Calculated properties

| Crystal | Case | Functional | Remark | Result |
|---|---|---|---|---|
| InGaZnO<sub>4</sub> quenched into the amorphous state at 3 K ps⁻¹ | Zn atom (bonded to 4 O at 1.92 to 2.09 Å), defect-free, melt-quenched sample 2 | r2SCAN meta-GGA | such values missed their lab check; a learned potential made the glass | ⁶⁷Zn quadrupolar coupling constant C_Q 23.0 MHz; quadrupole asymmetry parameter η 0.12 |
| indium zinc oxide (amorphous, 1 In per 3 Zn) | Zn atom (bonded to 4 O; 2.85 Å from the defect) at an O vacancy holding one H (charge +1; as H on metal; the missing O was bonded to 3 In and 1 Zn; nearest metals Zn at 2.0 Å, In at 2.1 Å, In at 2.2 Å, In at 2.7 Å and Zn at 2.8 Å) | HSE06 on r2SCAN geometries | such values missed their lab check; a learned potential made the glass; the sign means little, as η is near 1 | ⁶⁷Zn quadrupolar coupling constant C_Q 17.8 MHz |
| amorphous In-Ga-Zn-O (In:Ga:Zn = 1:3:6) | Zn atom (bonded to 4 O; 3.54 Å from the defect) at an O vacancy holding two H (charge 0; as two H on metals; the missing O was bonded to 1 In, 1 Ga and 1 Zn; nearest metals Ga at 2.2 Å, Zn at 2.2 Å, In at 2.3 Å, Zn at 3.3 Å and Zn at 3.5 Å) | LAK on r2SCAN geometries | such values missed their lab check; a learned potential made the glass | ⁶⁷Zn quadrupolar coupling constant C_Q 22.8 MHz |
| amorphous In-Ga-Zn-O (In:Ga:Zn = 10:1:1) | Zn atom (bonded to 4 O; 4.00 Å from the defect) at interstitial H (charge +1; as a hydroxyl; nearest metals In at 2.5 Å, In at 2.6 Å, In at 2.7 Å, In at 2.9 Å and In at 3.1 Å) | LAK on r2SCAN geometries | such values missed their lab check; a learned potential made the glass; includes a lasting rearrangement of the glass | ⁶⁷Zn quadrupolar coupling constant C_Q 29.0 MHz |